DFT results

We ran r2SCAN+rVV10 on Pt_1 on Zn(0001) (remark: the adatom is metastable, as it's lower once it enters or rearranges the surface) and found that its energy change upon incorporation by exchange with a surface atom is -1.970 eV. We ran DFT (PBEsol) on Ru/Co(2 ML)/Rh(111) (single adatom, pseudomorphic film) (remark: it's partly embedded in the top layer; functionals disagree on its spin; the added element's arrangement is assumed) and found that its energy change upon incorporation by exchange with a surface atom is -0.232 eV. When Ti_1 on Pt(100) is calculated with r2SCAN+rVV10 (remark: the adatom is metastable, as it's lower once it enters or rearranges the surface), the energy change upon incorporation by exchange with a surface atom is -0.055 eV. When a single Ta adatom on Ir(100) is calculated with r2SCAN+rVV10, the energy change upon incorporation by exchange with a surface atom is -0.244 eV. We ran r2SCAN+rVV10 on a single adatom of W on Ta(110) with one quarter of its top-layer sites taken by Zr (remark: the slab's magnetism may be an artefact; the added element's arrangement is assumed) and found that its energy change upon incorporation by exchange with a surface atom is -0.315 eV. When Ge_1 on Al(110) is calculated with r2SCAN+rVV10, the energy change upon incorporation by exchange with a surface atom is 0.589 eV.